Calculated properties

Si(100)-(2×1), with one H on each dimer atom, after replacing 6.8 H per nm² by Br, reaction H(surface) + 1/2 Br2(g) → Br(surface) + 1/2 H2(g), 1.18 nm² cell; RPBE//r2SCAN+rVV10 (remark: r2SCAN+rVV10 missed its lab check on metals); mean reaction energy (from zero up to this coverage) -1.03 eV
a-InGaZnO (In:Ga:Zn = 10:1:1), O atom (bonded to 4 In; 3.61 Å from the defect) at an O vacancy (charge 0; the missing O was bonded to 3 In; nearest metals In at 1.8 Å, In at 1.8 Å, In at 3.0 Å, In at 3.2 Å and In at 3.5 Å); HSE06 on r2SCAN geometries (remark: such values missed their lab check; a learned potential made the glass); quadrupole coupling C_Q of ¹⁷O 3.32 MHz
reaction Ta((CH3)3CN)(N(CH3)2)(NH2)* → Ta((CH3)3CN)(NH2)* + N(CH3)2* on N-terminated ε-TaN(10-11); RPBE//rev-vdW-DF2; activation barrier from the adsorbed reactant 1.08 eV
interstitial N at the metastable form of the coincidence interface of C54 TiSi2(001) with N-terminated wurtzite AlN(000-1), one solute atom per 0.79 nm², matched at 4:9 surface cells, rotated by 0.1°, AlN strained by 2.5% and 1.9%, with a the shortest axis and c the longest; DFT (PBEsol) (remark: the same calculation in r2SCAN missed its lab check; an idealized interface, with no sites tried inside the AlN; the clean interface may be only metastable; the conductor would break within itself first; includes a transfer of charge that parted faces wouldn't have); Rice-Wang change in the work of separation per solute atom (negative if embrittling) (solute on the AlN fracture surface) 1.36 eV
tetragonal (P42/nmc) ZrO2 with Ga on 6.25% of the cation sites and compensating vacancies on 1.56% of the O sites, clamped to the polar phase's (111) plane at +1% biaxial strain, in its own lowest orientation, one quasi-random Zr30Ga2O63 cell; r2SCAN+rVV10 (remark: not checked against measurements); mean optical permittivity 5.01
Si$_{52}$N$_{56}$H$_{16}$ model of Si-rich a-SiN:H with 13% hydrogen content, reaction Si-N + H2 → Si-H + H-N of one molecule with one Si-N bond, at one 1.79 Å bond selected for its low-energy transition state, attacked Si coordinated to 2 N and 2 Si, leaving N to 3 Si at 112° and 115° to that bond; transition-state theory on r2SCAN+rVV10 (remark: not checked against measurements; the glass is a bond-switching model; the attacked bond doesn't fully break; no tunnelling or back reaction); log10 of the prefactor in s⁻¹ (including the zero-point term, 25 °C) 12.9; log10 of the rate constant in s⁻¹ (once the molecule is beside the bond, 400 °C) 4.2; log10 of the rate per bond in s⁻¹ (in equilibrium with the gas at 1 bar, 400 °C) -3.5; log10 of the prefactor in s⁻¹ (including the zero-point term, 400 °C) 12.4; log10 of the rate constant in s⁻¹ (once the molecule is beside the bond, 900 °C) 7.4; log10 of the rate per bond in s⁻¹ (in equilibrium with the gas at 1 bar, 900 °C) 0.8
gas-phase reaction Zn(NEt2)2 → Zn(NHEt)(NEt2) + C2H4; r2SCAN-D4//PBE0-D3(BJ) (remark: not checked against measurements); activation enthalpy at 298 K (one step) 254.0 kJ/mol
chlorine interstitial defect in a-In-Ga-O, In/Ga = 1/5, E$_{F}$ = E$_{CBM}$, with respect to ½Cl$_{2}$, site geometry at charge -1: chloride ion, d(Cl–Ga) = 2.38 and 2.56 Å; DFT (r2SCAN) (remark: a learned potential made the glass; not checked against measurements; one site in one model; includes a lasting rearrangement of the glass); formation energy (charge -1) -0.88 eV
CsCl-type HfRu, r²SCAN geometry; r2SCAN with spin–orbit coupling; ballistic conductance per area (across the (001) plane) 0.317 ×10¹⁵ S/m²; ballistic conductance per area (across the (110) plane) 0.312 ×10¹⁵ S/m²; ballistic conductance per area (across the (111) plane) 0.309 ×10¹⁵ S/m²
adsorbed gold atom on freestanding single-layer WS$_{2}$ (2H phase) under a biaxial tensile strain of 4%; r2SCAN+rVV10 with spin–orbit coupling (remark: its spin or shape changed in this method; such values missed their lab check); transition level above valence band (+1/0) 0.06 eV; transition level below conduction band (+1/0) 0.93 eV; transition level relative to the vacuum level (+1/0) -5.62 eV
Lu-doped wurtzite GaN with Lu on 16.7% of cation sites, (0001) film, equibiaxial strain +3%, one SQS realization (Ga$_{40}$Lu$_{8}$N$_{48}$), single polarization domain; DFT (r2SCAN) (remark: not checked against measurements); piezoelectric constant e33 1.84 C/m²; piezoelectric constant e31 -0.29 C/m²; piezoelectric constant e15 -0.10 C/m²; piezoelectric constant e31,f of a clamped film -1.03 C/m²
wz-AlN:Zn,Si with 16.7% Zn and 16.7% Si as percentages of all cation sites, (0001) film, equibiaxial strain 0%, one SQS realization (Al$_{32}$Zn$_{8}$Si$_{8}$N$_{48}$), single polarization domain; DFT (r2SCAN) (remark: the same calculation in r2SCAN+rVV10 missed its lab check); piezoelectric constant d33,f of a clamped film (along its normal) 2.95 pm/V
splitting of chemisorbed CH$_{3}$OH into adsorbed CH$_{3}$O and a hydrogen adatom on Si-terminated NiSi$_{2}$(111); RPBE//rev-vdW-DF2; activation barrier from the adsorbed reactant 0.51 eV; energy of the transition state relative to the gas-phase reactant 0.54 eV
stack of SiO2 on Si(001) (model 3), at interface 2; HISS (remark: one small model of the interface; the same calculation in HSE06 missed its lab check); valence band offset (VBM of Si less that of amorphous SiO2) 4.64 eV; conduction band offset (CBM of amorphous SiO2 less that of Si) 2.49 eV
SiHCl$_{3}$* → SiHCl$_{2}$* + Cl* on W(110); r2SCAN+rVV10//rev-vdW-DF2 (remark: not checked against measurements); reaction energy (each species adsorbed separately) -3.08 eV
free-standing cubic (P-43m) HfO$_{2}$(111) slab with 5 cation layers, both faces clean, not allowed to lower its symmetry; r2SCAN+rVV10 (remark: not checked against measurements; keeps its phase only while its symmetry is held); mean bond length of O bound to 3 cations (at the face with the lower vacuum level) 2.21 Å; mean Bader charge of O bound to 3 cations (at the face with the lower vacuum level) -1.35 e; mean bond length of O bound to 4 cations (at the face with the lower vacuum level) 2.18 Å; mean Bader charge of O bound to 4 cations (at the face with the lower vacuum level) -1.34 e